Calculated properties

1. Ir_Co in CoSi(100) (Co/Si-terminated, site depth 0.1 Å): r2SCAN+rVV10 on rescaled rev-vdW-DF2 geometries (remark: the same calculation in rev-vdW-DF2 missed its lab check on pure metals; the slab may have a lower magnetic state; the clean slab may be magnetic) Ir_Co defect formation energy (μ_Ir from solid Ir, μ_Co from ferromagnetic bulk Co) -0.61 eV
2. substitutional Nb at a lattice site 1.7 Å below the ferromagnetic Ni(100) surface: rev-vdW-DF2 (remark: this method missed its lab check on pure metals) Nb_Ni defect formation energy (μ_Nb from solid Nb, μ_Ni from ferromagnetic bulk Ni) -1.00 eV, segregation energy ΔE_seg referenced to a like site 5.2 Å beneath the surface (negative values favour this site) -0.22 eV
3. Ga in place of one N atom in the top plane of the N-terminated ε-TaN(10-11) surface, Ga relaxes off the site: rev-vdW-DF2 (remark: this method missed its lab check on pure metals; metastable, as the impurity lies lower away from the site) substitutional formation energy of Ga on the N site, referenced to GaH3(g) − 3/2 H2 for Ga and NH3(g) − 3/2 H2 for N 0.32 eV, segregation energy ΔE_seg referenced to a like site 4.8 Å beneath the surface (negative values favour this site) -5.36 eV
4. Hf_Ru in a-Ru46W28N26, average over sites: r2SCAN meta-GGA (remark: not checked against measurements; a learned potential made the glass; the glass settled further at some sites; only 2 sites gave a value) E_sub with μ_Hf and μ_Ru set to the bulk elements -1.77 eV
5. Au on W's site in amorphous WSi2, mean over sites: RPBE on r2SCAN geometries (remark: not checked against measurements; a learned potential made the glass) E_sub with μ_Au and μ_W set to the bulk elements 1.30 eV
6. substitutional Ir at the Co site 2.1 Å below the Al/Co-terminated CoAl(110) surface: r2SCAN+rVV10 on rescaled rev-vdW-DF2 geometries (remark: the same calculation in rev-vdW-DF2 missed its lab check on pure metals; the slab may have a lower magnetic state) Ir_Co defect formation energy (μ_Ir from solid Ir, μ_Co from ferromagnetic bulk Co) -0.88 eV, segregation energy ΔE_seg referenced to a like site 4.1 Å beneath the surface (negative values favour this site) -0.01 eV
7. Sb_Ru in a-Ru50Ti50, average over sites: PBEsol on r2SCAN geometries (remark: not checked against measurements; a learned potential made the glass) E_sub with μ_Sb and μ_Ru set to the bulk elements -0.01 eV
8. Zr_Ta in a-Ta40W35Si25, average over sites: RPBE on r2SCAN geometries (remark: not checked against measurements; a learned potential made the glass; only 2 sites gave a value) E_sub with μ_Zr and μ_Ta set to the bulk elements -0.01 eV
9. Mg_Cu in a-Cu50Zr50, average over sites: RPBE on r2SCAN geometries (remark: not checked against measurements; a learned potential made the glass) E_sub with μ_Mg and μ_Cu set to the bulk elements 0.99 eV
10. Rh in place of one Ti atom 1.3 Å below the Al-terminated Al3Ti(110) surface: BEEF-vdW on rescaled rev-vdW-DF2 geometries (remark: the same calculation in rev-vdW-DF2 missed its lab check on pure metals) substitution energy E_sub (Rh on the Ti site, elemental solid reference states) -0.46 eV, segregation energy ΔE_seg referenced to a like site 4.0 Å beneath the surface (negative values favour this site) 0.10 eV
11. Si/Ti-terminated C54-TiSi2(131) with one Si atom 0.5 Å below the surface replaced by S, unit cell with a < b < c: RPBE on rescaled rev-vdW-DF2 geometries (remark: the same calculation in rev-vdW-DF2 missed its lab check on pure metals; run without spin, though it may be magnetic) ΔE for host + H2S(g) → host with S replacing one Si + H2(g) + Si(s) -0.32 eV, segregation energy ΔE_seg referenced to a like site 4.6 Å beneath the surface (negative values favour this site) -0.62 eV
12. Y on Ti's site in amorphous Ti42Si8N50, mean over sites: PBEsol on r2SCAN geometries (remark: not checked against measurements; a learned potential made the glass) E_sub with μ_Y and μ_Ti set to the bulk elements 0.30 eV
13. Li_W in a-Ru46W28N26, average over sites: RPBE on r2SCAN geometries (remark: not checked against measurements; a learned potential made the glass; only 2 sites gave a value) E_sub with μ_Li and μ_W set to the bulk elements 0.22 eV
14. Bi on W's site in amorphous WSi2, mean over sites: RPBE on r2SCAN geometries (remark: not checked against measurements; a learned potential made the glass) E_sub with μ_Bi and μ_W set to the bulk elements 3.64 eV
15. Pd on one N site 4.3 Å below the TiN(100) surface: r2SCAN+rVV10 on rescaled rev-vdW-DF2 geometries (remark: the same calculation in rev-vdW-DF2 missed its lab check on pure metals) substitutional energy of Pd in place of N (Pd from bulk Pd, N to NH3 gas − 3/2 H2) 6.53 eV
16. one rhodium atom incorporated on the tungsten sublattice of tetragonal WSi2 at 3.1 Å below the silicon-terminated (112) face: BEEF-vdW on rescaled rev-vdW-DF2 geometries (remark: the same calculation in rev-vdW-DF2 missed its lab check on pure metals) substitution energy E_sub (Rh on the W site, elemental solid reference states) -0.22 eV, segregation energy ΔE_seg referenced to a like site 5.1 Å beneath the surface (negative values favour this site) -0.31 eV
17. Rh_Mo in Mo(111) (site depth 0.7 Å): rev-vdW-DF2 (remark: this method missed its lab check on pure metals) substitution energy E_sub (Rh on the Mo site, elemental solid reference states) -0.16 eV, segregation energy ΔE_seg referenced to a like site 5.2 Å beneath the surface (negative values favour this site) -0.78 eV
18. Zn on Ti's site in amorphous TiSi, mean over sites: RPBE on r2SCAN geometries (remark: not checked against measurements; a learned potential made the glass) E_sub with μ_Zn and μ_Ti set to the bulk elements 1.35 eV
19. Re_W in a-Ta40W35Si25, average over sites: PBEsol on r2SCAN geometries (remark: not checked against measurements; a learned potential made the glass; only 2 sites gave a value) E_sub with μ_Re and μ_W set to the bulk elements -0.36 eV
20. Re_Nb in a-NbN, average over sites: RPBE on r2SCAN geometries (remark: not checked against measurements; a learned potential made the glass) E_sub with μ_Re and μ_Nb set to the bulk elements 2.49 eV
21. Zr_Ru in Ru(10-11) (site depth 2.3 Å): r2SCAN+rVV10 on rescaled rev-vdW-DF2 geometries (remark: the same calculation in rev-vdW-DF2 missed its lab check on pure metals) substitution energy E_sub (Zr on the Ru site, elemental solid reference states) -0.69 eV, segregation energy ΔE_seg referenced to a like site 4.4 Å beneath the surface (negative values favour this site) -0.25 eV
22. Ge_Ta in a-Ta50N32O18, average over sites: PBEsol on r2SCAN geometries (remark: not checked against measurements; a learned potential made the glass) E_sub with μ_Ge and μ_Ta set to the bulk elements 1.69 eV
23. substitutional W at the Ni site 1.4 Å below the Al-terminated NiAl(100) surface: r2SCAN+rVV10 on rescaled rev-vdW-DF2 geometries (remark: the same calculation in rev-vdW-DF2 missed its lab check on pure metals; the clean slab may be magnetic) W_Ni defect formation energy (μ_W from solid W, μ_Ni from ferromagnetic bulk Ni) 1.92 eV
24. single Ga_Si substitutional defect in the first atomic layer of tetragonal MoSi2(110) with mixed Mo/Si termination: r2SCAN+rVV10 on rescaled rev-vdW-DF2 geometries (remark: the same calculation in rev-vdW-DF2 missed its lab check on pure metals) E_form(Ga_Si) with respect to GaH3(g) − 3/2 H2(g) and solid Si -1.51 eV, segregation energy ΔE_seg referenced to a like site 4.5 Å beneath the surface (negative values favour this site) -0.54 eV
25. substitutional Nb atom in the top layer of Rh(111): r2SCAN+rVV10 on rescaled rev-vdW-DF2 geometries (remark: the same calculation in rev-vdW-DF2 missed its lab check on pure metals; the slab may have a lower magnetic state) substitution energy E_sub (Nb on the Rh site, elemental solid reference states) -1.80 eV, segregation energy ΔE_seg referenced to a like site 4.3 Å beneath the surface (negative values favour this site) 0.19 eV
26. Mo in place of one Al atom 2.1 Å below the Al/Ru-terminated RuAl(110) surface: RPBE on rescaled rev-vdW-DF2 geometries (remark: the same calculation in rev-vdW-DF2 missed its lab check on pure metals) substitution energy E_sub (Mo on the Al site, elemental solid reference states) 0.54 eV, segregation energy ΔE_seg referenced to a like site 4.2 Å beneath the surface (negative values favour this site) -0.03 eV
27. La on Ru's site in amorphous Ru72B28, mean over sites: RPBE on r2SCAN geometries (remark: not checked against measurements; a learned potential made the glass) E_sub with μ_La and μ_Ru set to the bulk elements 1.10 eV
28. In_Ta in a-Ta4N, average over sites: RPBE on r2SCAN geometries (remark: not checked against measurements; a learned potential made the glass) E_sub with μ_In and μ_Ta set to the bulk elements 1.69 eV
29. Ga in place of one Ni atom 0.1 Å below the Ni/Si-terminated NiSi(010) surface, axes b < a < c, Ga relaxes off the site: RPBE on rescaled rev-vdW-DF2 geometries (remark: the same calculation in rev-vdW-DF2 missed its lab check on pure metals) incorporation energy of Ga in place of Ni (Ga supplied by gaseous GaH3 minus 3/2 H2, removed atom added to the ferromagnetic Ni crystal) -0.74 eV, segregation energy ΔE_seg referenced to a like site 5.0 Å beneath the surface (negative values favour this site) -1.97 eV
30. Bi_Zr in a-Ru50Zr50, average over sites: RPBE on r2SCAN geometries (remark: not checked against measurements; a learned potential made the glass; only 1 site gave a value) E_sub with μ_Bi and μ_Zr set to the bulk elements 1.47 eV
31. La_Nb in a-NbN, average over sites: r2SCAN meta-GGA (remark: not checked against measurements; a learned potential made the glass) E_sub with μ_La and μ_Nb set to the bulk elements 0.96 eV
32. Ga in place of one Sc atom 2.6 Å below the Sc-terminated ScSi(010) surface, axes c < a < b: BEEF-vdW on rescaled rev-vdW-DF2 geometries (remark: the same calculation in rev-vdW-DF2 missed its lab check on pure metals; run without spin, though it may be magnetic) E_form(Ga_Sc) with respect to GaH3(g) − 3/2 H2(g) and solid Sc 1.42 eV